First-principles data

Q: What does DFT-PBEsol give for a neutral Rh-on-S antisite in PdRh2S4 in I4_1/amd (28-site supercell, all Δμ = 0 relative to the elemental phases)?
A: The defect formation enthalpy ΔHf is 3.5 eV.

Q: What does DFT-HSE06 give for a Mo-on-As substitution in NaH4AsO5 in P2_1/m (on 1 of 4 sublattice sites)?
A: The lattice parameter a is 5.688 Å, the b is 7.184 Å, the cell length c is 5.917 Å, the average distance from the dopant site to its 4 nearest neighbors is 1.828 Å and the volume change per atom is 2.997 %.

Task: estimate the DFT-PBEsol result for Sr2Ir4SnSb3 in P-4m2.
Answer: mean density of states in a window of roughly ±0.4 eV centred on EF 0.547 states/eV per atom

Q: What does DFT-HSE06 give for In3AlSbAs3 in Amm2?
A: The calculated bandgap energy is 0.4 eV.